Simulation summary

Ir2Cu3Al3 (space group P3m1)
functional: PET-OMAD-S (machine-learned potential)
bulk modulus B0: 149 GPa

In3Ga3P2As4 (space group P3m1), (11-20) in-plane biaxial strain of +2.4%
functional: PBEsol
strain energy per atom: 10.52 meV/atom
half-trace of the in-plane stress tensor (compression negative): 2.955 GPa

LaPdZn (space group Pnma), +2% [001] uniaxial strain
functional: PBEsol
electronic density of states near the Fermi level (within about 0.4 eV): 0.636 states/eV per atom
strain energy per atom: 0.824 meV/atom
uniaxial tensile stress (negative in compression): 0.765 GPa

AuCuCl6 (space group R-3)
functional: r2SCAN
atomic volume: 22.3 Å^3/atom

Cd4SnTe5 (space group I4/mmm)
functional: r2SCAN
enthalpy of formation: -0.38 eV atom⁻¹

CuBiTe3 (space group Cmc21)
functional: LDA
atomic volume: 31.0 Å^3/atom

NaAlSnPbO6 (space group R3)
functional: MACE-MPA-0 (machine-learned potential)
enthalpy of formation: -1.89 eV atom⁻¹

ScBN2 (space group Pmma)
functional: rev-vdW-DF2
remark: without LO-TO splitting
highest optical phonon frequency at Γ: 1181 1/cm

Hf7AlN2 (space group Fm-3m)
functional: r2SCAN
bulk modulus B0: 160 GPa

Pb2FeH6 (space group Fm-3m)
functional: r2SCAN
remark: doubtful
harmonic mean of the directional hole effective masses: 4.319 m0

CsK3S2 (space group P-4m2)
functional: HSE06
atomic volume: 37.2 Å^3/atom

RuNi5 (space group Amm2), (010) in-plane biaxial strain of +3.6%
functional: MACE-MPA-0 (machine-learned potential)
atomic volume: 12.0 Å^3/atom

Ti3Pt2NiSi3 (space group P3m1), +1% [11-20] uniaxial strain
functional: PET-OMat-S (machine-learned potential)
strain energy per atom: 1.004 meV/atom
uniaxial tensile stress (negative in compression): 1.984 GPa

Bi4In4Se8TeS3 (space group Pm)
functional: PET-MAD-S 1.6+D3(BJ) (machine-learned potential)
remark: without LO-TO splitting
highest optical phonon frequency at Γ: 263 1/cm

GaMnIr2 (space group P4/mmm), FM configuration
functional: r2SCAN
net magnetic moment μ: 1.00 μB per atom

orthorhombic iron disulfide, +2.4% [010] uniaxial strain
functional: r2SCAN
d_max from Fe to its first coordination shell: 2.271 angstrom
mean transverse strain ε_trans: -0.186 %

MgBeMn2Te4 (space group Cm), +4.5% [010] uniaxial strain
functional: PBEsol
electron effective mass: 2.75 m0

Fe4CoAs4 (space group I4/m)
functional: r2SCAN
atomic volume: 13.4 Å^3/atom

BaSnF6 (barium hexafluorostannate) (space group Fm-3m), (111) in-plane biaxial strain of -0.8%
functional: HSE06
atomic volume: 23.6 Å^3/atom

LiGeNO (space group Pmmn)
functional: MACE-MPA-0 (machine-learned potential)
atomic volume: 9.2 Å^3/atom

Y2O2Te (yttrium oxytelluride) (space group I4/mmm)
functional: HISS
calculated energy band gap: 1.90 eV

SnCu2SbBi2 (space group Cm)
functional: AM05
remark: doubtful: it includes the strain energy of another functional's geometry
enthalpy of formation: 0.08 eV atom⁻¹

CSe2 (space group Cmce)
functional: DD-r2SCANH
calculated energy band gap: 4.28 eV

NaHCl2 (space group Pnnm), +4.5% [010] uniaxial strain
functional: GW (G0W0 from PBEsol)
calculated minimum direct band gap: 8.218 eV

HfTi2Cr2N5 (space group R3m)
functional: LDA
electronic density of states near the Fermi level (within about 0.2 eV): 0.470 states/eV per atom
electron spin polarization in an energy window around EF: 19.20 %
maximum local spin moment: 2.406 μB

V2GaC (space group P63/mmc), +1.2% biaxial strain in the (10-10) plane
functional: PBEsol
electronic density of states near the Fermi level (within about 0.2 eV): 0.574 states/eV per atom
strain energy per atom: 4.168 meV/atom
half-trace of the in-plane stress tensor (compression negative): 4.731 GPa

La3ScPt4 (space group P4/mmm)
functional: r2SCAN
elastic stiffness coefficient c44: 14.51 GPa
ν_VRH: 0.403
longitudinal wave speed cL in a polycrystal: 3.383 km/s
S-wave velocity of the polycrystalline material: 1.363 km/s
Debye temperature ΘD from the average sound velocity: 162.6 K

CaCoNi2Ga4 (space group R-3m), (10-10) in-plane biaxial strain of +0.75%
functional: PBEsol
atomic volume: 15.5 Å^3/atom

C8H6N2O2Se4 (space group P-1), at 1.5 GPa
functional: HISS
remark: doubtful
electron effective mass: 0.62 m0

CsNa2VO4 (space group I-42m)
functional: optB88-vdW
remark: doubtful
harmonic mean of the directional hole effective masses: 2.165 m0

WAg2Ni2 (space group C2/m)
functional: PBEsol
electronic density of states near the Fermi level (within about 0.2 eV): 0.359 states/eV per atom

Ta4Zr3W (space group P4/mmm)
functional: PET-OMAD-S (machine-learned potential)
enthalpy of formation: 0.10 eV atom⁻¹